Calculated properties

We ran PW6B95-D3(BJ)//ωB97X-D3(BJ) on the protolytic elimination of CH4 from Sn(CH3O)3(CH3) + CH3OH to form Sn(CH3O)4 in the gas phase and found that its reaction enthalpy ΔHr (298 K) is -21.5 kJ mol⁻¹.
We ran PW6B95-D3(BJ)//ωB97X-D3(BJ) on the gas-phase protolysis Ru(OH)2F3 + H2O → Ru(OH)3F2 + HF (remark: the same calculation in ωB97M-V missed its lab check on transition metals' reaction enthalpies) and found that its reaction enthalpy ΔHr (298 K) is -24.6 kJ mol⁻¹.
We ran PW6B95-D3(BJ)//ωB97X-D3(BJ) on the gas-phase ligand-exchange reaction PtCl2(CO)2 + SiF4 → PtClF(CO)2 + SiClF3 (remark: not checked against measurements) and found that its reaction enthalpy ΔHr (298 K) is 120.1 kJ mol⁻¹.
When the gas-phase oxidative addition TaHCp2 + Si2H6 → TaH(SiH3)2Cp2 is calculated with PW6B95-D3(BJ)//ωB97X-D3(BJ) (remark: the same calculation in ωB97M-V missed its lab check on transition metals' reaction enthalpies; strong spin-orbit coupling is left out), the reaction enthalpy ΔHr (298 K) is -194.7 kJ mol⁻¹.
When the gas-phase protolysis Nb((CH3)3CN)(N(CH3)2)3 + (CH3)3CNH2 → Nb((CH3)3CNH)((CH3)3CN)(N(CH3)2)2 + HN(CH3)2 is calculated with r²SCAN-D4//ωB97X-D3(BJ) (remark: the same calculation in ωB97M-V missed its lab check on transition metals' reaction enthalpies), the reaction enthalpy ΔHr (298 K) is 1.5 kJ mol⁻¹.
We ran PW6B95-D3(BJ)//ωB97X-D3(BJ) on the gas-phase abstraction ScCp2Cl + GeH3 → ScCp2 + GeH3Cl (remark: the same calculation in ωB97M-V missed its lab check on transition metals' reaction enthalpies) and found that its reaction enthalpy ΔHr (298 K) is 75.7 kJ mol⁻¹.
When the protolytic elimination of CH3OH from Hf(CH3O)4 + CH3SH to form Hf(CH3O)3(CH3S) in the gas phase is calculated with ωB97M-V//ωB97X-D3(BJ) (remark: this method missed its lab check on transition metals' reaction enthalpies), the reaction enthalpy ΔHr (298 K) is 48.1 kJ mol⁻¹, the Gibbs free energy of reaction at 100 °C and 1 bar is 44.0 kJ mol⁻¹, the Gibbs free energy of reaction at 200 °C and 1 bar is 42.7 kJ mol⁻¹, the Gibbs free energy of reaction at 300 °C and 1 bar is 41.3 kJ mol⁻¹ and the Gibbs free energy of reaction at 400 °C and 1 bar is 39.8 kJ mol⁻¹.
We ran r²SCAN-D4//ωB97X-D3(BJ) on the gas-phase ligand exchange Ir(cod)Cp + AlCl3 → Ir(cod)Cl + AlCpCl2 (cod: 1,5-cyclooctadiene) (remark: not checked against measurements) and found that its reaction enthalpy ΔHr (298 K) is 139.6 kJ mol⁻¹.
When the protolytic elimination of HF from Pt(NH2)3F3 + NH3 to form Pt(NH2)4F2 in the gas phase is calculated with PW6B95-D3(BJ)//ωB97X-D3(BJ) (remark: the same calculation in ωB97M-V missed its lab check on transition metals' reaction enthalpies; spin-contaminated), the reaction enthalpy ΔHr (298 K) is 7.4 kJ mol⁻¹.
We ran PBE0-D3(BJ)//ωB97X-D3(BJ) on the protolytic elimination of HF from Zr(NH2)F3 + NH3 to form Zr(NH2)2F2 in the gas phase (remark: the same calculation in ωB97M-V missed its lab check on transition metals' reaction enthalpies) and found that its reaction enthalpy ΔHr (298 K) is 109.4 kJ mol⁻¹.
When the abstraction reaction HfI4 + GeH3 → HfI3 + GeH3I in the gas phase is calculated with ωB97M-V//ωB97X-D3(BJ) (remark: this method missed its lab check on transition metals' reaction enthalpies; strong spin-orbit coupling is left out), the reaction enthalpy ΔHr (298 K) is 61.1 kJ mol⁻¹, the Gibbs free energy of reaction at 100 °C and 1 bar is 51.9 kJ mol⁻¹, the Gibbs free energy of reaction at 200 °C and 1 bar is 48.8 kJ mol⁻¹, the Gibbs free energy of reaction at 300 °C and 1 bar is 45.6 kJ mol⁻¹ and the Gibbs free energy of reaction at 400 °C and 1 bar is 42.4 kJ mol⁻¹.
We ran r²SCAN-D4//ωB97X-D3(BJ) on the gas-phase protolysis SiH(N(CH3)2)3 + HBr → SiBr(N(CH3)2)3 + H2 and found that its reaction enthalpy ΔHr (298 K) is -106.8 kJ mol⁻¹.
When the gas-phase protolysis Al(CH3)(OH)2 + H2O → Al(OH)3 + CH4 is calculated with ωB97M-V//ωB97X-D3(BJ), the reaction enthalpy ΔHr (298 K) is -129.6 kJ mol⁻¹, the Gibbs free energy of reaction at 100 °C and 1 bar is -118.4 kJ mol⁻¹, the Gibbs free energy of reaction at 200 °C and 1 bar is -115.7 kJ mol⁻¹, the Gibbs free energy of reaction at 300 °C and 1 bar is -112.9 kJ mol⁻¹ and the Gibbs free energy of reaction at 400 °C and 1 bar is -110.1 kJ mol⁻¹.
We ran r²SCAN-D4//ωB97X-D3(BJ) on the gas-phase abstraction Rh(EtCp)(chd) + OH → Rh(cyclo[C(CHCH3)CHCHCHCH])(chd) + H2O (chd: 1,3-cyclohexadiene) (remark: the same calculation in ωB97M-V missed its lab check on transition metals' reaction enthalpies) and found that its reaction enthalpy ΔHr (298 K) is -132.6 kJ mol⁻¹.
We ran PBE0-D3(BJ)//ωB97X-D3(BJ) on the gas-phase protolysis WBr5 + CH3CH(CH3)OH → W(CH3CH(CH3)O)Br4 + HBr (remark: the same calculation in ωB97M-V missed its lab check on transition metals' reaction enthalpies; strong spin-orbit coupling is left out) and found that its reaction enthalpy ΔHr (298 K) is -48.5 kJ mol⁻¹.
We ran ωB97M-V//ωB97X-D3(BJ) on the protolytic elimination of HF from TaF5 + HBr to form TaBrF4 in the gas phase (remark: this method missed its lab check on transition metals' reaction enthalpies) and found that its reaction enthalpy ΔHr (298 K) is 38.1 kJ mol⁻¹, its Gibbs free energy of reaction at 100 °C and 1 bar is 36.4 kJ mol⁻¹, its Gibbs free energy of reaction at 200 °C and 1 bar is 36.1 kJ mol⁻¹, its Gibbs free energy of reaction at 300 °C and 1 bar is 35.7 kJ mol⁻¹ and its Gibbs free energy of reaction at 400 °C and 1 bar is 35.4 kJ mol⁻¹.
When the gas-phase protolysis W(NH2)3Cl3 + NH3 → W(NH2)4Cl2 + HCl is calculated with PBE0-D3(BJ)//ωB97X-D3(BJ) (remark: the same calculation in ωB97M-V missed its lab check on transition metals' reaction enthalpies), the reaction enthalpy ΔHr (298 K) is 55.1 kJ mol⁻¹.
When ligand exchange between Si(OCH3)4 and SiH3N(CH3)2 to give Si(N(CH3)2)(OCH3)3 and SiH3OCH3 in the gas phase is calculated with PW6B95-D3(BJ)//ωB97X-D3(BJ) (remark: not checked against measurements), the reaction enthalpy ΔHr (298 K) is 5.1 kJ mol⁻¹.
When the protolysis of Rh(MeCp)(C6H8) with CH3OH in the gas phase, yielding Rh(CH3O)(C6H8) + MeCpH (MeCpH: 1-methylcyclopentadiene, chd: 1,3-cyclohexadiene) is calculated with r²SCAN-D4//ωB97X-D3(BJ) (remark: the same calculation in ωB97M-V missed its lab check on transition metals' reaction enthalpies), the reaction enthalpy ΔHr (298 K) is 157.8 kJ mol⁻¹.
We ran PW6B95-D3(BJ)//ωB97X-D3(BJ) on the gas-phase insertion NbH3Cp2 + SiCl2 → NbH2(SiHCl2)Cp2 (remark: the same calculation in ωB97M-V missed its lab check on transition metals' reaction enthalpies) and found that its reaction enthalpy ΔHr (298 K) is -232.1 kJ mol⁻¹.
We ran ωB97M-V//ωB97X-D3(BJ) on the gas-phase silylation MoH2(EtCp)2 + SiH4 → MoH2(EtCp)(SiH3) + EtCpH (EtCpH: 1-ethylcyclopentadiene) (remark: not checked against measurements; an atom bridges the metal and another atom in the product) and found that its reaction enthalpy ΔHr (298 K) is 252.5 kJ mol⁻¹, its Gibbs free energy of reaction at 100 °C and 1 bar is 222.5 kJ mol⁻¹, its Gibbs free energy of reaction at 200 °C and 1 bar is 214.2 kJ mol⁻¹, its Gibbs free energy of reaction at 300 °C and 1 bar is 205.8 kJ mol⁻¹ and its Gibbs free energy of reaction at 400 °C and 1 bar is 197.3 kJ mol⁻¹.
When the gas-phase protolysis Zn(C2H5)2 + H2O2 → Zn(C2H5)(OOH) + C2H6 is calculated with CCSD(T)//ωB97X-D3(BJ), the reaction enthalpy ΔHr (298 K) is -77.8 kJ mol⁻¹.
We ran PW6B95-D3(BJ)//ωB97X-D3(BJ) on the gas-phase protolysis Al(CH3CH(CH3)O)(CH3)2 + CH3C(O)OH → Al(CH3C(O)O)(CH3)2 + CH3CH(CH3)OH and found that its reaction enthalpy ΔHr (298 K) is -76.8 kJ mol⁻¹.
When the gas-phase protolysis RuF5 + HN(CH3)2 → Ru(N(CH3)2)F4 + HF is calculated with PW6B95-D3(BJ)//ωB97X-D3(BJ) (remark: the same calculation in ωB97M-V missed its lab check on transition metals' reaction enthalpies), the reaction enthalpy ΔHr (298 K) is -157.1 kJ mol⁻¹.
When the gas-phase ligand-exchange reaction VCl4 + Si2H6 → VHCl3 + SiH3SiH2Cl is calculated with r²SCAN-D4//ωB97X-D3(BJ) (remark: not checked against measurements), the reaction enthalpy ΔHr (298 K) is 63.7 kJ mol⁻¹.
When the protolytic elimination of CH4 from Al(CH3O)(CH3)Cl + CH3OH to form Al(CH3O)2Cl in the gas phase is calculated with r²SCAN-D4//ωB97X-D3(BJ), the reaction enthalpy ΔHr (298 K) is -125.5 kJ mol⁻¹.
We ran r²SCAN-D4//ωB97X-D3(BJ) on the gas-phase oxidative addition MoCp2 + GeH4 → MoH(GeH3)Cp2 (remark: the same calculation in ωB97M-V missed its lab check on transition metals' reaction enthalpies) and found that its reaction enthalpy ΔHr (298 K) is -149.9 kJ mol⁻¹.
When the gas-phase silylation RhCl3 + Si2Cl6 → Rh(SiCl3)Cl2 + SiCl4 is calculated with r²SCAN-D4//ωB97X-D3(BJ) (remark: not checked against measurements; a ground state's spin is unsure), the reaction enthalpy ΔHr (298 K) is -165.1 kJ mol⁻¹.
We ran CCSD(T)//ωB97X-D3(BJ) on the protolytic elimination of HF from WOF4 + H2O2 to form WO(OOH)F3 in the gas phase (remark: the same calculation in ωB97M-V missed its lab check on transition metals' reaction enthalpies) and found that its reaction enthalpy ΔHr (298 K) is 3.2 kJ mol⁻¹.
When the gas-phase protolysis MnCp2 + CH3OH → Mn(CH3O)Cp + CpH is calculated with r²SCAN-D4//ωB97X-D3(BJ) (remark: the same calculation in ωB97M-V missed its lab check on transition metals' reaction enthalpies; a ground state's spin is unsure), the reaction enthalpy ΔHr (298 K) is 35.6 kJ mol⁻¹.
When the gas-phase ligand-exchange reaction MoOCl4 + Ga(CH3)3 → MoO(CH3)Cl3 + Ga(CH3)2Cl is calculated with CCSD(T)//ωB97X-D3(BJ) (remark: not checked against measurements), the reaction enthalpy ΔHr (298 K) is -64.9 kJ mol⁻¹.
We ran PW6B95-D3(BJ)//ωB97X-D3(BJ) on the protolysis of Al(CH3CH(CH3)O)(CH3)F by HF in the gas phase, giving Al(CH3CH(CH3)O)F2 and CH4 and found that its reaction enthalpy ΔHr (298 K) is -168.5 kJ mol⁻¹.